We ran HSE06 hybrid DFT on CuAuV2O6 [R3] and found that its ΔH$_{f}$ is -1.53 eV/atom.

We ran HSE06 hybrid DFT on CuAl [P6/mmm] (remark: without LO-TO splitting) and found that its highest-frequency Γ mode without LO–TO splitting is 344 cm^-1.

When orthorhombic Mn$_{2}$SiSe$_{4}$ [Cmmm] is calculated with GGA-PBEsol, the min. optical phonon freq. at Γ (imag. as negative) is 78.00 cm^-1.

When cubic ordered Sr$_{0.5}$Ca$_{0.5}$Sc$_{2}$O$_{4}$ [F$\bar{4}$3m] ((110) biaxial strain, ε$_{∥}$ = +2.25%, ε$_{⊥}$ = 0) is calculated with HSE06 hybrid DFT (remark: without LO-TO splitting), the highest-frequency Γ mode without LO–TO splitting is 620 cm^-1.

When tetragonal SrTiO3 [I4/mcm] (+2.4% shear strain between [110] and [001]) is calculated with HSE06 hybrid DFT, the mean nearest-neighbour (NN) spacing is 2.092 angstrom, the shortest bond length from Ti to its first coordination sphere is 1.948 angstrom and the longest center-to-vertex distance in the Ti coordination polyhedron is 1.951 angstrom.

We ran r2SCAN meta-GGA on monoclinic Cu$_{2}$HgSnSe$_{2}$Te$_{2}$ [C2] and found that its D(E) averaged from about 0.4 eV below to about 0.4 eV above E$_{F}$ is 0.114 states/eV per atom.

We ran r²SCAN+rVV10 on LuAlSi2O7 [C2] and found that its theoretical smallest direct gap is 5.564 eV.

We ran r2SCAN meta-GGA on orthorhombic Ta$_{4}$Pd$_{5}$Pt [Cmmm] and found that its cell parameter a is 4.000 angstrom, its unit cell dimension b is 19.90 angstrom, its unit cell dimension c is 3.989 angstrom, its density ρ is 15.18 g/cm^3 and its mean nearest-neighbour (NN) spacing is 2.785 angstrom.